Simulation summary

When a-TiN (atomic ratio Ti:N = 66:34) is calculated with r²SCAN (remark: a learned potential made the glass), the mass per unit volume is 4.799 g/cm³, the average coordination number is 10.6, the avg. bond length is 2.616 angstrom and the ΔE_form is -1.15 eV per atom.

We ran r²SCAN+rVV10 on amorphous Zn44Ga38In18 oxide (remark: a learned potential made the glass) and found that its mass per unit volume is 5.653 g/cm³, its E is 97.9 GPa, its mean coordination of the cations is 4.52, its avg. bond length is 1.982 angstrom and its ΔE_form is -1.78 eV per atom.

We ran r²SCAN+rVV10 on a-Al13.6Zr10.5Ta9.8O66 (remark: a learned potential made the glass) and found that its mass per unit volume is 5.605 g/cm³, its E is 124 GPa, its mean coordination of the cations is 5.56, its avg. bond length is 1.979 angstrom and its ΔE_form is -3.28 eV per atom.

When a-Si37.5B2.8O20.9N38.8 is calculated with r²SCAN+rVV10 (remark: a learned potential made the glass), the mass per unit volume is 2.822 g/cm³, the E is 191 GPa, the mean coordination of the cations is 3.96, the avg. bond length is 1.695 angstrom and the ΔE_form is -1.61 eV per atom.

When a-GeSbSe (atomic ratio Ge:Sb:Se = 25:18:57) is calculated with r²SCAN+rVV10 (remark: a learned potential made the glass), the mass per unit volume is 4.840 g/cm³, the E is 21.3 GPa, the average coordination number is 2.71, the avg. bond length is 2.510 angstrom and the ΔE_form is -0.166 eV per atom.

When a-La14.8Sc12.9Hf10.2O62 is calculated with r²SCAN+rVV10 (remark: a learned potential made the glass), the mass per unit volume is 6.545 g/cm³, the E is 117 GPa, the mean coordination of the cations is 6.43, the avg. bond length is 2.277 angstrom and the ΔE_form is -3.78 eV per atom.

We ran r²SCAN+rVV10 on a-In32.6Zn9.2O58.2 (remark: a learned potential made the glass) and found that its mass per unit volume is 6.697 g/cm³, its E is 110 GPa, its mean coordination of the cations is 5.32, its avg. bond length is 2.132 angstrom and its ΔE_form is -1.74 eV per atom.

When a-Hf20.5Al15.4O64.1 is calculated with r²SCAN+rVV10 (remark: a learned potential made the glass), the mass per unit volume is 7.380 g/cm³, the E is 155 GPa, the mean coordination of the cations is 5.75, the avg. bond length is 2.003 angstrom and the ΔE_form is -3.53 eV per atom.